DFT results

Pt₃RuY₄ (P4/mmm), Hf_Y (14-fold site), 1 in 16
functional: HSE06 hybrid DFT
substitution energy: -0.2 eV

Ag₂Au (Fddd), Cu_Ag (next to 8 Ag and 4 Au), 1 in 16
functional: r²SCAN+SOC
remark: doubtful: it includes the strain energy of another functional's geometry
substitution energy: 0.3 eV